Simulation summary

Formula, Space group, System, Functional, Result, lab value
rhombohedral Lu3Pd4, No. 148, -, r²SCAN+rVV10, crystallographic density Dx 11.87 g/cm3; energy relative to competing phases -7 meV/atom; cohesive energy per atom 5.47 eV atom⁻¹; DOS(EF) 0.36 per eV per atom, -
Li7Ga9S16, P1, -, DFT-HSE06, calculated band gap 2.36 eV, -
orthorhombic Ta4Ni2Pt3, No. 44, -, DFT-r2SCAN, G-modulus 92 GPa; elastic modulus (E) 246 GPa, -
tetragonal Ta3Mo2Bi2, No. 139, -, DFT-r2SCAN, formation enthalpy -0.05 eV atom⁻¹, -
tetragonal Ti2Pt2AlSb, No. 115, -, DFT-r2SCAN, crystallographic density Dx 9.35 g/cm3; energy relative to competing phases 20 meV/atom; cohesive energy per atom 5.45 eV atom⁻¹, -
NiFe2AsTe2, P21/m, (001) surface, DFT-r2SCAN, E_ads of OH (r2SCAN) 1.42 eV, -
B2O2S, P63/mcm, -, DFT-r2SCAN, formation enthalpy -1.80 eV atom⁻¹, -
orthorhombic NaLi3TiTeSe3, No. 19, (100) facet, r²SCAN+rVV10, ionization potential (IP) 5.68 eV, -
rambergite (manganese sulfide), -, -, DFT-r2SCAN, largest atomic magnetic moment 4.14 μB; saturation magnetic polarisation Js 0.00 T; ferromagnetic stabilization energy relative to the lowest competing magnetic order -173 meV per magnetic atom, "ordered moment 5 μB (wurtzite, for Mn)"
cubic SiTe3O8, No. 206, -, DFT-HSE06, calculated lowest direct bandgap 4.85 eV; crystallographic density Dx 5.67 g/cm3; energy relative to competing phases 119 meV/atom, -
tetragonal Pt3In5, No. 87, neutral missing Pt atom (v_Pt), DFT-r2SCAN, vacancy-induced change in total magnetic moment 0.00 μB, -
monoclinic WTeSe, No. 12, -, DFT-HSE06, calculated band gap 0.00 eV, -